Simulation summary

GFN1-xTB (tight binding) predicts that rutile titanium dioxide (P4_2/mnm) (uniaxially strained by +2% along [001]) has an E_strain of 2.744 meV atom⁻¹ and a uniaxial stress (+ tensile, − compressive) of 4.618 GPa.
PET-OMAD-S (machine-learned potential) predicts that tetragonal lanthanum oxychloride (+4.5% biaxial strain in (100), no Poisson relaxation) has an E_strain of 22.96 meV atom⁻¹ and a mean in-plane normal stress in the tension-positive convention of 2.854 GPa.
PET-OMat-S (machine-learned potential) predicts that Li2GeTeO6 (R3) ((11-20) biaxial strain, ε = -0.5%) has an E_strain of 0.455 meV atom⁻¹ and a mean in-plane normal stress in the tension-positive convention of -1.573 GPa.
PET-OMAD-S+D3(BJ) (machine-learned potential) predicts that Sb2Se2Te (R-3m) (+3% biaxial strain in (0001), no Poisson relaxation) has an E_strain of 15.32 meV atom⁻¹ and a mean in-plane normal stress in the tension-positive convention of 2.895 GPa.